First-principles data

formula, space group, case, method, remark, result
GeSi₃C₃Sn, P3m1, "(11-20) facet, 6.7 Å film", r2SCAN, -, surface energy 0.99 J m-2
Al₂AsSb, P-4m2, "As-site Ge (GeAs), 1 in 8", PBE+D3, doubtful: it includes the strain energy of another functional's geometry, ΔE_sub 1.45 eV
hafnium vanadium oxide (HfVO₄), I4₁md, "(110) facet, 4.7 Å film", PBE, -, electron affinity (EA) 4.61 eV
delafossite copper indium oxide, R-3m, "neutral native O interstitial (Oᵢ), 28-atom cell, from the pure elements", RPBE, doubtful: it includes the strain energy of another functional's geometry, formation energy 0.28 eV